First-principles data

We ran transition-state theory on ωB97M-V//r²SCAN+rVV10 on the reaction O-H* + Hf(OtBu)4 → O-Hf(OtBu)3* + tBuOH (Hf(OtBu)4 = tetrakis(tert-butoxo)hafnium) at a full inhibitor layer of acetylacetone (enol) (bound by Hacac + OH* → C5H7O2* + H2O; 3.3 per nm²), less one molecule per cell, on a-HfO2 with a surface OH coverage of 6.7 per nm² (1.19 nm² surface unit cell, gas-phase pressure of 10 Pa) (remark: not checked against measurements; a surface atom is drawn up, over an unknown barrier; an unconfirmed saddle; crowded by its periodic images; one patch of a glass that a learned potential made; with estimated vibrations) and found that its log10(net TOF / s⁻¹) at 150 °C, without competing reactions is -19.9, its log10(net TOF / s⁻¹) at 250 °C, without competing reactions is -17.7 and its log10(net TOF / s⁻¹) at 350 °C, without competing reactions is -16.1.